- C-type Y2O3, N replacing O (N_O), charge +2, spin 1/2, about C1 symmetry, nucleus: Y with 5 O at 2.17 to 2.28 Å and 1 N at 2.55 Å, 2.55 Å from the atom with the most spin, mean of 2 alike: HSE06 (remark: the isotropic part lacks core polarization) A_iso(⁸⁹Y) -13.9 MHz, ⁸⁹Y dipolar hyperfine coupling constant T (A∥ = A_iso + 2T) -2.91 MHz